rhombohedral ordered Y3Sc0.5Ga0.5N4 (space group R-3m, rhombohedral), point defect Si_N (site 2 of 4), 1 in 24
functional: r²SCAN+rVV10
substitution energy: 6.8 eV

W5Si3 (space group C2/c), Cd substituting for W (6-fold site), 1 in 20
functional: r²SCAN+SOC
remark: doubtful: it includes the strain energy of another functional's geometry
substitution energy: 3.1 eV

Nb2VCN2 (space group P3m1), S substituting for C (6-fold site), 1 in 8
functional: DFT-PBEsol
substitution energy: 1.2 eV

MnFe2Si (space group Fm-3m), Au substituting for Fe, 1 in 16
functional: SevenNet-0 (machine-learned potential)
substitution energy: 2.3 eV

trigonal Hf2 S4 Se2 Ta1 (space group P-3m1, trigonal), point defect As_S (site 2 of 2), 1 in 16
functional: optPBE-vdW
remark: doubtful: it includes the strain energy of another functional's geometry
substitution energy: 2.6 eV

tetragonal ordered Zr0.5Ti0.5Fe (space group P4/mmm, tetragonal), point defect Nb_Ti, 1 in 8
functional: MACE-MPA-0 (machine-learned potential)
substitution energy: 0.5 eV

InSb-IV (space group Cmcm), P substituting for Sb (6-fold site), 1 in 12
functional: PET-OMAD-S (machine-learned potential)
substitution energy: 0.3 eV

CuBS2 (space group I-42d), Sb substituting for B, 1 in 8
functional: r²SCAN+rVV10
substitution energy: 3.4 eV

monoclinic Ca1 Ga2 La2 Ni4 (space group C2/m, monoclinic), point defect Cu_Ni (4-fold site), 1 in 12
functional: DFT-r2SCAN
substitution energy: 0.2 eV

InAl5P6 (space group C222), S substituting for P (next to 3 Al and 1 In), 1 in 12
functional: DFT-PBEsol
substitution energy: 0.2 eV

monoclinic ordered Mg0.5Zn0.5O (space group P2/m, monoclinic), point defect Se_O (next to 4 Mg and 2 Zn), 1 in 16
functional: DFT-PBEsol
substitution energy: 5.8 eV

orthorhombic Ba2SiO4 (space group Pnma, orthorhombic), point defect Y_Ba (7-fold site), 1 in 8
functional: DFT-PBEsol
substitution energy: 1.5 eV

rhombohedral ordered Sc2CuGa0.5Al0.5 (space group R-3m, rhombohedral), point defect Si_Al, 1 in 4
functional: DFT-PBEsol
substitution energy: -0.9 eV

orthorhombic Ge1 Mg1 Sr1 (space group Pnma, orthorhombic), point defect Bi_Ge, 1 in 8
functional: DFT-HSE06
remark: doubtful: it includes the strain energy of another functional's geometry
substitution energy: -0.1 eV

hexagonal Al5 Co2 (space group P63/mmc, hexagonal), point defect Pd_Al (next to 6 Al and 6 Co), 1 in 20
functional: r²SCAN+rVV10
substitution energy: 0.4 eV

monoclinic Ir1 Nb4 Pd3 Si4 (space group Pm, monoclinic), point defect Ta_Nb (site 3 of 4), 1 in 8
functional: DFT-r2SCAN
substitution energy: 0.2 eV

tetragonal Cd1 Sn3 Te4 (space group P4/mmm, tetragonal), point defect Cu_Sn (site 1 of 2), 1 in 12
functional: MACE-MPA-0 (machine-learned potential)
substitution energy: 0.8 eV

orthorhombic ordered Mg0.4Cd0.6S0.8Se0.2 (space group Imm2, orthorhombic), point defect P_S (site 2 of 4), 1 in 20
functional: DFT-r2SCAN
substitution energy: 2.7 eV

CuHgF5 (space group C2/m), Cd substituting for Cu, 1 in 4
functional: DFT-r2SCAN
substitution energy: -0.5 eV

fluorite-type PtAl2 (space group Fm-3m), Zn substituting for Al, 1 in 16
functional: BEEF-vdW
substitution energy: 0.7 eV

trigonal Br6 Ge1 Rb1 Sc1 (space group P312, trigonal), point defect Cd_Sc, 1 in 6
functional: DFT-PBEsol
substitution energy: 4.8 eV

monoclinic As1 Ga3 In3 P5 (space group Pm, monoclinic), point defect Si_Ga (site 1 of 3), 1 in 6
functional: DFT (LDA)
remark: doubtful: it includes the strain energy of another functional's geometry
substitution energy: 1.1 eV

orthorhombic Ga1 N1 O1 Zn1 (space group Pca21, orthorhombic), point defect As_N, 1 in 8
functional: DFT-HSE06
substitution energy: 2.2 eV

hexagonal Ge2 P1 Ti3 Zr3 (space group P-62m, hexagonal), point defect Nb_Ti, 1 in 9
functional: DFT-PBEsol
substitution energy: 0.5 eV

rhombohedral B1 Na1 S2 (space group R-3c, rhombohedral), point defect Se_S (2-fold site), 1 in 24
functional: DFT (LDA)
remark: doubtful: it includes the strain energy of another functional's geometry
substitution energy: 1.0 eV

K2Te3 (space group Pnma), Na substituting for K, 1 in 24
functional: DFT-PBEsol
substitution energy: 0.5 eV

antiferrodistortive SrTiO3, point defect Y_Sr, 1 in 8
functional: DFT (LDA)
remark: doubtful: it includes the strain energy of another functional's geometry
substitution energy: -0.6 eV

hexagonal La1 Sn1 Zn1 (space group P63/mmc, hexagonal), point defect Hf_La (site 1 of 2), 1 in 12
functional: r²SCAN+SOC
substitution energy: 2.8 eV

tetragonal Al4 Cu4 La3 (space group I-42m, tetragonal), point defect Ag_Cu, 1 in 12
functional: DFT-r2SCAN
substitution energy: 0.1 eV

HfTa2WSi2 (space group Fmm2), Ge substituting for Si, 1 in 12
functional: DFT-r2SCAN
substitution energy: 0.8 eV

tetragonal Al5 Rh4 Ru1 (space group P4/mmm, tetragonal), point defect Ag_Ru, 1 in 4
functional: SOGGA11
remark: doubtful: it includes the strain energy of another functional's geometry
substitution energy: 1.5 eV

rhombohedral Mg1 Te7 Zn6 (space group R3m, rhombohedral), point defect Ga_Zn (site 5 of 6), 1 in 18
functional: DFT-PBEsol
remark: doubtful: it relaxed to a cell whose proportions differ from the given one's by over 8%
substitution energy: 1.0 eV